Calculated properties

At the LAK on r²SCAN geometries level, an O atom (bonded to 1 In, 1 Ga and 1 Zn; 2.84 Å from the defect) at interstitial H (charge -1; as H on metal; nearest metals Zn at 1.7 Å, Zn at 1.9 Å, In at 2.2 Å, Ga at 2.7 Å and Ga at 3.1 Å) in InGaZnO4 (amorphous, quench rate = 3 K/ps) (remark: such values missed their lab check; a learned potential made the glass; usually not the lowest form at this charge; includes a lasting rearrangement of the glass) shows a ¹⁷O quadrupolar coupling constant C_Q of 4.41 MHz.
At the LAK on r²SCAN geometries level, an O atom (bonded to 3 In at 2.05 to 2.16 Å) in amorphous InGaZnO_x (In/Ga/Zn molar ratio 10/1/1) (no defects, quench #4) (remark: such values missed their lab check; a learned potential made the glass) shows a ¹⁷O quadrupolar coupling constant C_Q of 4.34 MHz.
According to r²SCAN, an O atom (neighbours Zn at 1.94 Å (which has 4 O), In at 2.13 Å (5 O), In at 2.27 Å (4 O), In at 2.38 Å (5 O); 3.78 Å from the defect) at an O vacancy (charge 0; the missing O was bonded to 2 In and 1 Ga; nearest metals In at 2.0 Å, In at 2.4 Å, Ga at 2.6 Å, Zn at 3.1 Å and In at 3.8 Å) in amorphous In-Ga-Zn oxide (In:Ga:Zn = 1:1:2) (remark: such values missed their lab check; a learned potential made the glass) has a ¹⁷O quadrupolar coupling constant C_Q of 2.08 MHz and an EFG asymmetry parameter η of 0.52.
At the HSE06 on r²SCAN geometries level, an O atom (bonded to 2 In, 1 Ga and 1 Zn; 2.66 Å from the defect) at an O vacancy holding one H (charge -1; as H on metal; the missing O was bonded to 1 In, 1 Ga and 2 Zn; nearest metals In at 1.4 Å, In at 2.1 Å, In at 2.1 Å, Zn at 3.0 Å and Ga at 3.4 Å) in amorphous InGaZnO_x (In/Ga/Zn molar ratio 4/2/3) (remark: such values missed their lab check; a learned potential made the glass; metals trap two of the electrons, and in HSE06 such forms are almost never as stable as charge +1) shows a ¹⁷O quadrupolar coupling constant C_Q of 2.23 MHz.
According to HSE06 on r²SCAN geometries, an O atom (bonded to 2 In and 1 Ga; 2.67 Å from the defect) at interstitial H (charge -1; as H on metal; nearest metals In at 1.8 Å, In at 1.9 Å, Ga at 2.8 Å, Ga at 3.0 Å and Ga at 3.7 Å) in amorphous In-Ga mixed oxide with a molar In-to-Ga ratio of 3:1 (remark: such values missed their lab check; a learned potential made the glass; usually not the lowest form at this charge) has a ¹⁷O quadrupolar coupling constant C_Q of 5.45 MHz.
According to LAK on r²SCAN geometries, an O atom (bonded to 4 In at 2.16 to 2.30 Å) in amorphous InGaZnO_x (In/Ga/Zn molar ratio 5/1/3) (no defects, quench #2) (remark: such values missed their lab check; a learned potential made the glass; the sign means little, as η is near 1) has a ¹⁷O quadrupolar coupling constant C_Q of -1.54 MHz.
According to LAK on r²SCAN geometries, an O atom (bonded to 3 In and 1 Ga at 1.93 to 2.57 Å) in amorphous In-Ga oxide (In:Ga = 1:1) (defect-free, quenched sample 2) (remark: such values missed their lab check; a learned potential made the glass) has a ¹⁷O quadrupolar coupling constant C_Q of -2.60 MHz.
According to r²SCAN, an O atom (bonded to 3 In; 3.25 Å from the defect) at an O vacancy (charge +2; the missing O was bonded to 3 In; nearest metals In at 2.1 Å, In at 2.1 Å, In at 2.3 Å, In at 3.5 Å and In at 3.6 Å) in a-In2O3 (remark: such values missed their lab check; a learned potential made the glass; includes a lasting rearrangement of the glass) has a ¹⁷O quadrupolar coupling constant C_Q of 5.48 MHz and an EFG asymmetry parameter η of 0.43.
At the HSE06 on r²SCAN geometries level, an O atom (bonded to 1 In, 1 Ga and 1 Zn; 3.97 Å from the defect) at interstitial H (charge +1; as a hydroxyl; nearest metals Ga at 2.3 Å, Ga at 2.5 Å, Ga at 2.6 Å, In at 2.7 Å and In at 3.5 Å) in amorphous InGaZnO_x (In/Ga/Zn molar ratio 2/2/1) (remark: such values missed their lab check; a learned potential made the glass; includes a lasting rearrangement of the glass) shows a ¹⁷O quadrupolar coupling constant C_Q of 5.42 MHz.
According to r²SCAN with semicore states, an O atom (bonded to 3 Ga at 1.84 to 1.90 Å) in amorphous InGaZnO_x (In/Ga/Zn molar ratio 1/3/2) (no defects, quench #5) (remark: such values missed their lab check; a learned potential made the glass) has a ¹⁷O quadrupolar coupling constant C_Q of 5.56 MHz.
According to HSE06 on r²SCAN geometries, an O atom (neighbours Ga at 1.83 Å (which has 3 O), Zn at 1.99 Å (5 O), Zn at 2.07 Å (4 O), Zn at 2.14 Å (5 O); 2.78 Å from the defect) at interstitial H (charge -1; as H on metal; nearest metals Ga at 1.6 Å, Zn at 2.6 Å, Zn at 2.9 Å, Zn at 3.0 Å and Zn at 3.0 Å) in amorphous InGaZnO_x (In/Ga/Zn molar ratio 1/1/4) (remark: such values missed their lab check; a learned potential made the glass; usually not the lowest form at this charge) has a ¹⁷O quadrupolar coupling constant C_Q of -3.89 MHz and an EFG asymmetry parameter η of 0.62.
According to HSE06 on r²SCAN geometries, an O atom (bonded to 3 Ga; 3.01 Å from the defect) (the lower in coupling of 2 such) at an O vacancy holding two H (charge 0; as two H on metals; the missing O was bonded to 3 Ga; nearest metals Ga at 1.8 Å, Ga at 1.8 Å, Ga at 2.5 Å, Ga at 3.1 Å and Ga at 3.5 Å) in a-Ga2O3 (remark: such values missed their lab check; a learned potential made the glass) has a ¹⁷O quadrupolar coupling constant C_Q of 5.76 MHz.
At the r²SCAN level, an O atom (bonded to 2 Ga and 1 Zn; 2.98 Å from the defect) at interstitial H (charge +1; as a hydroxyl; nearest metals Ga at 2.4 Å, Zn at 2.4 Å, Ga at 2.6 Å, Ga at 3.1 Å and Ga at 3.2 Å) in amorphous Ga-Zn mixed oxide with a molar Ga-to-Zn ratio of 5:1 (remark: such values missed their lab check; a learned potential made the glass; the sign means little, as η is near 1) shows a ¹⁷O quadrupolar coupling constant C_Q of -5.01 MHz and an EFG asymmetry parameter η of 0.94.
According to LAK on r²SCAN geometries, an O atom (bonded to 2 In and 1 Zn at 1.96 to 2.34 Å) in amorphous InGaZnO_x (In/Ga/Zn molar ratio 3/1/2) (no defects, quench #3) (remark: such values missed their lab check; a learned potential made the glass; the sign means little, as η is near 1) has a ¹⁷O quadrupolar coupling constant C_Q of -4.35 MHz.
According to r²SCAN, an O atom (bonded to 2 In and 1 Zn; to 2 In and 2 Zn without the defect; 1.66 Å from the defect) at interstitial H (charge +1; as a hydroxyl; nearest metals Zn at 2.3 Å, Ga at 2.4 Å, Zn at 2.9 Å, Zn at 3.0 Å and In at 3.0 Å) in amorphous InGaZnO_x (In/Ga/Zn molar ratio 2/1/1) (remark: such values missed their lab check; a learned potential made the glass; the structure isn't a minimum in HSE06) has a ¹⁷O quadrupolar coupling constant C_Q of -3.05 MHz and an EFG asymmetry parameter η of 0.69.
According to LAK on r²SCAN geometries, an O atom (of a hydroxyl; neighbours Ga at 1.91 Å (which has 4 O), Ga at 2.02 Å (4 O); H at 0.975 Å; 0.97 Å from the defect) at an O vacancy holding two H (charge +2; as one H on metal and a hydroxyl; the missing O was bonded to 3 Ga; nearest metals Ga at 1.6 Å, Ga at 2.0 Å, Ga at 2.7 Å, Ga at 3.4 Å and Ga at 3.4 Å) in amorphous Ga-Zn mixed oxide with a molar Ga-to-Zn ratio of 2:1 (remark: such values missed their lab check; a learned potential made the glass; includes a lasting rearrangement of the glass) has a ¹⁷O quadrupolar coupling constant C_Q of -6.50 MHz and an EFG asymmetry parameter η of 0.56.